Simulation summary

* β-Si3N4 in P63/m, C substituting for N (site 1 of 2), 1 in 16: HSE06@PBE theoretical E$_{LUMO}$ − E$_{HOMO}$ 1.677 eV, largest local magnetic moment (spin contribution) 0.227 Bohr magnetons
* rhombohedral BiSbSeTe$_2$ in R3m, no. 160, two-dimensional structure, 2 layers: revPBE+D3 (remark: doubtful) conduction band minimum below the vacuum level 4.67 eV
* orthorhombic Ba$_3$Zr$_2$SnO$_9$ in Cmmm, no. 65: rigid-ion Morse (force field) bulk modulus 171 GPa
* L10 PdPt, (1 0 1) facet, 9.0 Å film: DFT-LDA vacuum work function 5.80 eV
* CsRbSnBr2I4 in Cm: DFT (PBE) calculated density 4.092 g/cc, mean nearest-neighbour (NN) spacing 3.014 Å, a-axis lattice constant 14.37 Å, cell length b 8.354 Å, unit-cell edge length c 8.336 Å, ∠(a, c) of the conventional cell 125.4 °
* orthorhombic In$_2$Ga$_3$AlSb$_6$ in Pmm2, no. 25, Te substituting for Sb (site 2 of 4), 1 in 12: DFT (PBEsol) (remark: doubtful) substitution energy 0.01 eV
* rhombohedral ScInAlGaO$_6$ in R3, no. 146: MACE-MPA-0 (machine-learned potential) θ$_D$ from the mean sound velocity 587.7 K
* L12 ScIr$_3$ in Pm$\bar{3}$m, no. 221: DFT (PBEsol) density of electronic states g(E) within roughly 0.2 eV on either side of the Fermi level 1.011 states/eV per atom, ⟨v$_F$⟩ 4.074 10⁵ m/s
* rhombohedral C in R$\bar{3}$m, no. 166: rVV10 a-axis lattice constant 2.470 Å, unit-cell edge length c 20.64 Å, calculated density 2.194 g/cc, mean nearest-neighbour (NN) spacing 1.426 Å, average layer-to-layer distance 3.441 Å; vs expt.: C (hexagonal diamond (lonsdaleite, 2H), P63/mmc): density 3.52 g/cm³ (theoretical density from lattice constants)
* AgCuAs2S2 in Pmn21, No. 31, (100) facet, slab thickness = 5.7 Å: RPBE conduction band minimum below the vacuum level 3.70 eV
* millerite (NiS), Cl substituting for S, 16.7% Cl: r2SCAN meta-GGA a-axis lattice constant 9.624 Å, unit-cell edge length c 3.181 Å, avg. dopant–NN distance (5 neighbors) 2.590 Å, change in cell volume per atom 4.221 %
* c-Si, substitutional B, 1 in 54: DFT (PBE) substitution energy 0.85 eV
* ZnWO4 in P2/c: DFT (PBEsol) theoretical E$_{gap}$ 2.62 eV
* AlCl3 in C2/m, two-dimensional crystal, 2 ML: PBE+rVV10L theoretical E$_{gap}$ 5.38 eV
* rhombohedral PbCdTe$_2$ in R$\bar{3}$m, no. 166, (11$\bar{2}$0) facet, 6.6 Å film: DFT (PBEsol) mean nearest-neighbour (NN) spacing 2.906 Å, film thickness t from the outermost nuclear positions 4.564 Å, minimum distance between any two atoms 2.786 Å
* 2H-CdI$_2$, two-dimensional structure, 4 layers: PET-OMAD-S+D3(BJ) (machine-learned potential) cleavage energy 0.38 J m⁻²
* anatase HfO$_2$ in I4$_1$/amd, no. 141, neutral O vacancy, 30-atom cell, Hf-rich: DFT (PBEsol) ΔE$_f$ 1.36 eV
* WMoSe4 in P-3m1: PBE+D3(BJ) a-axis lattice constant 3.279 Å, unit-cell edge length c 25.52 Å
* ilmenite-type LiNbO$_3$ in R$\bar{3}$, no. 148, (0001) facet, 18.9 Å film: HSE06@PBE theoretical minimum vertical band gap 5.920 eV; vs expt.: bulk LiNbO3 (R3c): smallest direct gap 3.8 eV (single crystal, optical absorption)
* ScZnAlO4 in R3m: r2SCAN meta-GGA (remark: doubtful: it includes the strain energy of another functional's geometry) ΔH$_f$ -3.01 eV atom⁻¹
* monoclinic MoCr$_3$O$_8$ in Pm, no. 6, N substituting for O (site 1 of 8), 12.5% N: HSEsol net μ$_{spin}$ per cell 7 Bohr magnetons, largest local magnetic moment (spin contribution) 2.221 Bohr magnetons
* TaMo3CN3 in P3m1: PET-OMat-S (machine-learned potential) Hill shear modulus 208.0 GPa, modulus of elasticity (Hill average) 519.6 GPa, elastic stiffness constant C$_{11}$ 576.9 GPa, elastic stiffness constant C$_{12}$ 210.7 GPa, elastic stiffness constant C$_{13}$ 203.8 GPa, elastic stiffness constant C$_{33}$ 727.8 GPa
* monoclinic ordered Mg$_{0.25}$Cd$_{0.25}$Zn$_{0.5}$O in Cm, no. 8, (0 1 0) facet, 5.0 Å film: PBE+D3(BJ) ionization potential (IP) 5.70 eV
* CaCl2-type CaBr2 in Pnnm, I substituting for Br, 1 in 16: DFT (PBEsol) a-axis lattice constant 6.547 Å, cell length b 6.892 Å, unit-cell edge length c 4.320 Å, avg. dopant–NN distance (3 neighbors) 3.061 Å, change in cell volume per atom 1.677 %
* α-cristobalite SiO$_2$ in P4$_1$2$_1$2, no. 92, (0 0 1) facet, 5.3 Å film: DFT (PBEsol) ionization potential (IP) 7.77 eV; vs expt.: SiO2 (amorphous): ionisation energy 9.4 eV
* SnSiO4 in P-421m, (100) surface, 6.7 Å film: DFT (PBEsol) conduction band minimum below the vacuum level 5.80 eV
* rhombohedral Zr$_3$CN in R$\bar{3}$, no. 148: DFT-LDA (remark: doubtful: it includes the strain energy of another functional's geometry) ΔH$_f$ -1.23 eV atom⁻¹
* orthorhombic HfSnO$_4$ in Cmmm, no. 65, neutral O vacancy (next to 1 Hf and 2 Sn), 24-atom cell, from the pure elements: SCAN (remark: doubtful: it includes the strain energy of another functional's geometry) ΔE$_f$ 4.90 eV
* trigonal Zn$_2$NCl in P3m1, no. 156, under +2% of biaxial strain in the (0001) plane (on the ordered crystal's own axes): PBE+D3(BJ) a-axis lattice constant 3.513 Å, unit-cell edge length c 6.402 Å
* InBi, (100) film, about 10 Å thick, with Sb for the outermost Bi: DFT (PBE) density of electronic states g(E) within roughly 0.2 eV on either side of the Fermi level 0.345 states/eV per atom
* niningerite (MgS), (0 0 1) facet, 15.7 Å film: DFT (PBE) ionization potential (IP) 5.50 eV
* trigonal Au$_3$AgIn in P3m1, no. 156, neutral antisite In on the Au sublattice (next to 3 Ag, 6 Au and 2 In), 30-atom cell: r2SCAN+rVV10 (remark: doubtful) density of electronic states g(E) within roughly 0.4 eV on either side of the Fermi level 0.350 states/eV per atom